First-principles data

The band of the O-H stretch of hydrogen-bonded OH bonded to Si (one mode per cell) at the reacting site after the step O-HfCl2(OH)* + H2O → O-HfCl(OH)2* + HCl (earlier: HfCl4 binds at O-H and loses Cl as HCl, then H2O replaces the grafted group's Cl with OH, releasing HCl) on α-cristobalite SiO2(101) with 4.9 single silanols per nm² (1.6 nm² cell) was studied in r2SCAN+rVV10 (remark: such values missed their lab check in r2SCAN+rVV10; the product may have lower forms), where its harmonic frequency equals 3359 cm^-1 and its harmonic band position after H → D exchange equals 2454 cm^-1.